Computed values

Sr2MgI6 in C2/m; HSE06+D3(BJ); calculated min. direct gap: 4.172 eV
CrIr2 in C2/m; DFT-r2SCAN; Debye temperature Θ_D from the average sound velocity: 454.1 K
Ge3C in Imm2; DFT (LDA); N(E) within ~0.2 eV of E_F: 0.087 states/eV per atom
FePd2Ni in P2/m, at p = 8 GPa; revTPSS; magnetization M: 1.10 Bohr magnetons per atom
Sb2OS2 in C2/m; r²SCAN+D4; calculated E_g: 1.48 eV
C2H9N4O4P in Cc; DFT (LDA) (remark: doubtful: it includes the strain energy of another functional's geometry); formation energy per atom: -1.00 eV atom⁻¹
TiMo in C2/m; optPBE-vdW; formation energy per atom: -0.13 eV atom⁻¹
PbCd4Se2Te3 in I-4m2; DFT-PBEsol; volume per atom: 33.8 Å³/atom